{"compound": "monoclinic HfW3O8", "space_group": "Pm, no. 6", "system": "NM calculation", "method": "DFT-r2SCAN", "ρ_calc [g/cm^3]": 10.44, "atomization energy per atom [eV/atom]": 6.89}
{"compound": "triclinic C3N4", "space_group": "P1, no. 1", "method": "r²SCAN+rVV10", "ρ_calc [g/cm^3]": 2.11, "energy relative to the most stable decomposition products [meV/atom]": 264, "atomization energy per atom [eV/atom]": 5.81, "experiment": "C3N4 (cubic (c-C3N4), primitive): density 2.62 g/cm³ (X-ray density, recovered to ambient, X-ray diffraction)"}
{"compound": "orthorhombic NaEuAu2", "space_group": "Cmcm, no. 63", "method": "DFT-PBE", "ρ_calc [g/cm^3]": 9.32, "energy relative to the most stable decomposition products [meV/atom]": 51, "atomization energy per atom [eV/atom]": 2.83, "electronic density of states at the Fermi level N(E_F) [per eV per atom]": 0.61}
{"compound": "trigonal Cs3Cm2Br9", "space_group": "P-3m1, no. 164", "method": "r²SCAN+rVV10", "ρ_calc [g/cm^3]": 5.08, "energy relative to the most stable decomposition products [meV/atom]": 23, "atomization energy per atom [eV/atom]": 3.79}
{"compound": "rhombohedral RbBe4Sb3", "space_group": "R-3m, no. 166", "method": "DFT-r2SCAN", "ρ_calc [g/cm^3]": 4.47, "energy relative to the most stable decomposition products [meV/atom]": 202, "atomization energy per atom [eV/atom]": 2.91, "electronic density of states at the Fermi level N(E_F) [per eV per atom]": 0.07}
{"compound": "LiAgPdI6", "space_group": "R3", "method": "r²SCAN+rVV10", "ρ_calc [g/cm^3]": 5.75, "energy relative to the most stable decomposition products [meV/atom]": 9, "atomization energy per atom [eV/atom]": 2.44}
{"compound": "antiperovskite Ti3InN", "method": "DFT-r2SCAN", "ρ_calc [g/cm^3]": 6.13, "atomization energy per atom [eV/atom]": 5.22, "electronic density of states at the Fermi level N(E_F) [per eV per atom]": 0.43, "experiment": "density 6.15 g/cm³ (cubic, X-ray density)"}
{"compound": "rhombohedral Na3Ni4Co3O14", "space_group": "R-3, no. 148", "system": "NM calculation", "method": "r²SCAN+rVV10", "ρ_calc [g/cm^3]": 5.11, "atomization energy per atom [eV/atom]": 4.52}
{"compound": "orthorhombic ordered GeSe0.5S0.5", "space_group": "Pmn2_1, no. 31", "method": "r²SCAN+rVV10", "ρ_calc [g/cm^3]": 4.75, "energy relative to the most stable decomposition products [meV/atom]": 31, "atomization energy per atom [eV/atom]": 3.72}
{"compound": "cubic Cs2HgZrF6", "space_group": "Fm-3m, no. 225", "method": "DFT-r2SCAN", "ρ_calc [g/cm^3]": 4.58, "atomization energy per atom [eV/atom]": 4.49}
{"compound": "CrTcF6", "space_group": "P4/m", "method": "r²SCAN+U", "ρ_calc [g/cm^3]": 3.91, "energy relative to the most stable decomposition products [meV/atom]": 75}
{"compound": "trigonal Mo3PoTe5", "space_group": "P31m, no. 157", "method": "r²SCAN+D4", "ρ_calc [g/cm^3]": 7.82, "energy relative to the most stable decomposition products [meV/atom]": 107}